According to PBEsol, Si: the Si(001) surface with 1 Al, 2 O and 1 H added, structure 67bb99 has an energy relative to the starting structure of 0.23 eV.
At the PBEsol level, AlN: AlN with 1 C, 2 Sc and 1 H added, and 2 Al and 1 N removed, in charge state +1, structure 0302db shows an energy relative to the starting structure of -0.86 eV.
According to PBEsol, WS2: monolayer WS2 with 3 W removed, structure f79e6e has an energy relative to the starting structure of 1.55 eV.
According to PBEsol, InP: InP with 1 Mg, 1 P and 1 Zn added, and 2 In removed, in charge state −1, structure 915a52 has an energy relative to the starting structure of -1.72 eV.
According to r2SCAN meta-GGA, m-HfO$_2$ with 1 C and 2 F atoms added (configuration 485142) has an energy relative to the starting structure of -3.17 eV.
At the PBEsol level, In2O3: In2O3 with 2 F and 1 H added, in charge state −1, structure b22f53 shows an energy relative to the starting structure of -0.37 eV.
According to r2SCAN meta-GGA, C: diamond with 1 C and 3 H added, in charge state +1, structure 697ca6 has an energy relative to the starting structure of -2.89 eV.
At the r2SCAN meta-GGA level, SiO2: α-quartz with 2 O and 2 H added, structure 67da8b shows an energy relative to the starting structure of -0.19 eV.
According to PBEsol, Ge: germanium with 1 O, 2 P and 1 H added, and 2 Ge removed, in charge state +1, structure 9363b9 has an energy relative to the starting structure of 0.24 eV.
At the PBEsol level, MoS2: monolayer MoS2 with 2 C and 1 O added, and 2 S removed, structure 21f6d3 shows an energy relative to the starting structure of 0.77 eV.
At the PBEsol level, GaN: GaN with 1 F, 1 O and 2 H added, and 1 Ga and 1 N removed, in charge state −1, structure 60b5c7 shows an energy relative to the starting structure of -0.57 eV.
At the r2SCAN meta-GGA level, SiC: 4H-SiC with 1 C, 1 N and 1 O added, and 2 Si removed, structure cc1b23 shows an energy relative to the starting structure of -14.69 eV.
At the r2SCAN meta-GGA level, Al2O3: α-Al2O3 with 1 C and 1 H added, and 1 Al and 2 O removed, in charge state +2, structure 6e2123 shows an energy relative to the starting structure of -1.63 eV.